[vdW-DF3-opt1] TaRh [P4/nmm]: density of electronic states g(E) within roughly 0.2 eV on either side of the Fermi level = 0.858 states/eV per atom
[rev-vdW-DF2] Ni5TiS2 [I4/mmm]: V/N = 13.7 Å3/atom
[HSEsol] CuAlSSe [I2_12_12_1], +3% biaxial strain in the (010) plane: theoretical band gap = 2.44 eV
[BLYP] Tl2MnSnTe4 [I-42m], +2% biaxial strain in the (001) plane, other dimensions held: largest on-site spin moment = 4.506 μB